DFT results

We ran RPBE on r2SCAN geometries on Cu migration by the vacancy mechanism in TiTaN2 (I41/amd) (an ordered alloy, on N's site, paired with a vacancy of N) (remark: not checked against measurements) and found that its vacancy–solute binding energy, positive for attraction is 0.44 eV.